triclinic Al4Tl8Si2Te3Se11 (space group #1) by r²SCAN+rVV10 → rigidity modulus 7 GPa, E-modulus 18 GPa
monoclinic Hg2BaS3 (space group #5) by r²SCAN+rVV10 → rigidity modulus 13 GPa, E-modulus 31 GPa
Tm6Ta5C11 (space group R-3m) by r2SCAN → rigidity modulus 165 GPa, E-modulus 396 GPa
triclinic Cu2Te2Se (space group #2) by r2SCAN → rigidity modulus 17 GPa, E-modulus 44 GPa
tetragonal Hf2Al2Ca3SiO12 (space group #98) by r2SCAN → rigidity modulus 80 GPa, E-modulus 202 GPa
Fe9O10 (space group P-1) by r²SCAN+U → rigidity modulus 51 GPa, E-modulus 134 GPa
Cr2Ti2N5 (space group C2/m) by r2SCAN → rigidity modulus 151 GPa, E-modulus 367 GPa
monoclinic Re5In3Tl2O20 (space group #15) by r2SCAN → rigidity modulus 6 GPa, E-modulus 17 GPa
YZrNi2 (space group Amm2) by r2SCAN → rigidity modulus 28 GPa, E-modulus 76 GPa
orthorhombic TcCuO4 (space group #63) by r2SCAN → rigidity modulus 21 GPa, E-modulus 54 GPa
smithsonite (ZnCO3) (space group #167) by r2SCAN → rigidity modulus 58 GPa, E-modulus 152 GPa
orthorhombic SnInI3 (space group #62) by r²SCAN+rVV10 → rigidity modulus 6 GPa, E-modulus 16 GPa
orthorhombic MnAc3Si5 (space group #43) by r2SCAN → rigidity modulus 42 GPa, E-modulus 105 GPa
triclinic Hg9Se (space group #2) by r²SCAN+rVV10 → rigidity modulus 5 GPa, E-modulus 14 GPa
tetragonal CrNbC (space group #129) by r2SCAN → rigidity modulus 154 GPa, E-modulus 359 GPa
Ni4Al3Ge (space group Im-3m) by LDA → rigidity modulus 71 GPa, E-modulus 190 GPa
hexagonal RhAlO3 (space group #194) by r2SCAN → rigidity modulus 123 GPa, E-modulus 317 GPa
witherite (BaCO3) (space group #62) by r2SCAN → rigidity modulus 23 GPa, E-modulus 61 GPa
trigonal Cu6NiCo8 (space group #156) by r2SCAN → rigidity modulus 81 GPa, E-modulus 213 GPa
hexagonal MnCsSe2 (space group #180) by r²SCAN+rVV10 → rigidity modulus 9 GPa, E-modulus 22 GPa
rhombohedral W7Ba9O27 (space group #166) by r2SCAN → rigidity modulus 70 GPa, E-modulus 179 GPa
orthorhombic ZnPdLa (space group #62) by r2SCAN → rigidity modulus 14 GPa, E-modulus 41 GPa
HfFe8Si4 (space group Immm) by r2SCAN → rigidity modulus 90 GPa, E-modulus 230 GPa
orthorhombic VCuK2Se4 (space group #70) by r2SCAN → rigidity modulus 8 GPa, E-modulus 21 GPa